First-principles data

Within r²SCAN, Al substituting for Fe in Fe2PtNi (I4/mmm) (1 in 16) (remark: doubtful) is found to have a net spin moment of the cell of 53.1 μB.
Co substituting for Ge in Y2GeO5 (C2/c) (1 in 4) was studied in r2SCAN+rVV10, where its net spin moment of the cell equals 5 μB and its largest spin moment on one atom equals 3.063 μB.
Within HSE, a substitutional Te impurity at the I site (site 2 of 4) in RaI4 (P-1, no. 2) (1 in 24) is found to have a net spin moment of the cell of 1 μB and a largest spin moment on one atom of 0.567 μB.
Within optB86b-vdW, Au substituting for Al in ZnAl2O4 spinel (Fd-3m) (1 in 16) is found to have a net spin moment of the cell of 1.999 μB and a largest spin moment on one atom of 0.851 μB.
Within GGA-PBEsol, a neutral As vacancy (site 1 of 2) in Ga6PAs5 (P31m) (36-atom cell) (remark: doubtful) is found to have a net spin moment of the cell of 0.241 μB and a largest spin moment on one atom of 0.021 μB.
A neutral vacant K site in KMnF2Cl2 (C2/m, no. 12) (24-atom cell) was studied in GGA-PBEsol (remark: not the ground state), where its net spin moment of the cell equals 15 μB and its largest spin moment on one atom equals 3.125 μB.
A substitutional Ge impurity at the Sb site in LiCa3SbO6 (R-3c, no. 167) (1 in 4) was studied in TPSS, where its net spin moment of the cell equals 1 μB and its largest spin moment on one atom equals 0.096 μB.
A substitutional C impurity at the N site (3-fold site) in Hf3N2O3 (Cmc2_1, no. 36) (1 in 8) was studied in GGA-PBEsol, where its net spin moment of the cell equals 1 μB and its largest spin moment on one atom equals 0.453 μB.
Within HISS, a neutral C interstitial in SnGe2C (P-6m2) (32-atom cell) (remark: doubtful: the run may have ended in a false, metastable or unconverged electronic or spin state) is found to have a net spin moment of the cell of 0.500 μB.
Within LDA, a neutral vacant Ag site (6-fold site) in CsAg3Br6 (P1, no. 1) (30-atom cell) (remark: doubtful) is found to have a net spin moment of the cell of 0.000 μB and a largest spin moment on one atom of 0.000 μB.
A substitutional Au impurity at the Sn site in berndtite (tin(IV) sulfide) (P-3m1, no. 164) (1 in 9) was studied in r²SCAN (remark: doubtful), where its net spin moment of the cell equals 0.333 μB and its largest spin moment on one atom equals 0.099 μB.
A neutral vacant Tl site in AgTlVF6 (F-43m, no. 216) (36-atom cell) was studied in HSEsol, where its net spin moment of the cell equals 3 μB and its largest spin moment on one atom equals 0.778 μB.
A substitutional Cs impurity at the Ba site in BaMgLaRuO6 (I-4, no. 82) (1 in 4) was studied in r2SCAN+rVV10 (remark: not the ground state), where its net spin moment of the cell equals 11 μB and its largest spin moment on one atom equals 1.579 μB.
Within GGA-PBEsol, a substitutional Hf impurity at the Sb site in BaSb2B2O7 (R32, no. 155) (1 in 8) (remark: doubtful: the moment doesn't fit the electron count, so bands are partly filled on this k-mesh) is found to have a net spin moment of the cell of 0.555 μB and a largest spin moment on one atom of 0.010 μB.
Mo substituting for Nb (6-fold site) in CsSr2Nb3O10 (P4/mmm) (1 in 6) was studied in LDA (remark: doubtful), where its net spin moment of the cell equals 0.152 μB and its largest spin moment on one atom equals 0.093 μB.
A substitutional Sb impurity at the Ni site (site 1 of 2) in CaNi4O8 (R-3m, no. 166) (25% Sb) was studied in HSE, where its net spin moment of the cell equals 3 μB and its largest spin moment on one atom equals 0.907 μB.